{"compound": "CoPtRh3Al3", "space_group": "P4mm", "method": "DFT-r2SCAN", "elastic constant C44 [GPa]": 122.3, "Poisson's ratio (Voigt–Reuss–Hill average)": 0.285, "aggregate compressional wave velocity VP [km/s]": 5.970, "polycrystalline transverse sound velocity [km/s]": 3.274, "Debye characteristic temperature from elastic data [K]": 460.9}
{"compound": "Cu3Au-type MnPt3", "method": "DFT-HSE06", "remark": "doubtful: it includes the strain energy of another functional's geometry", "E_form [eV/atom]": -0.61}
{"compound": "C5H5BO4", "space_group": "P2_1/c, monoclinic", "system": "(001) biaxial strain, ε = +2.4%", "method": "DD-RSH-CAM", "theoretical minimum direct band gap [eV]": 5.469}
{"compound": "HfZrMo4O16", "space_group": "C2, monoclinic", "system": "(001) biaxial strain, ε = +1%", "method": "PET-OMAD-S (machine-learned potential)", "volume per atom [Å3/atom]": 13.0}